Computed values

- Be5Ge2Si3N10 (C222): r²SCAN elastic shear modulus 178 GPa, Young's modulus (Y) 426 GPa
- YTiSb (P4/nmm): r2SCAN+rVV10 elastic shear modulus 52 GPa, Young's modulus (Y) 131 GPa
- NaLaCo2O5 (P21/m): r²SCAN elastic shear modulus 65 GPa, Young's modulus (Y) 170 GPa
- beta-silver iodide (P6_3mc): r²SCAN elastic shear modulus 5 GPa, Young's modulus (Y) 14 GPa; vs experiment: shear modulus = 4.39 GPa (wurtzite, 298 K, Hill average of measured single-crystal constants, ultrasonic pulse), Young's modulus = 12 GPa (β)